Simulation summary

NbAl₃ intermetallic [#139], D0₂₂ type, tensile loading along [100] superimposed on 8 GPa hydrostatic pressure held fixed, remaining stresses relaxed, stress and strain referred to the pressurized reference state by r²SCAN → distance between the Nb-Al neighbours that the load stretches most (at 0% tensile strain) 2.823 Å, distance between the Nb-Al neighbours that the load stretches most (at 1% tensile strain) 2.835 Å, distance between the Nb-Al neighbours that the load stretches most (at 2.5% tensile strain) 2.853 Å, distance between the Nb-Al neighbours that the load stretches most (at 5% tensile strain) 2.885 Å, distance between the Nb-Al neighbours that the load stretches most (at 7.5% tensile strain) 2.919 Å, distance between the Nb-Al neighbours that the load stretches most (at 10% tensile strain) 2.954 Å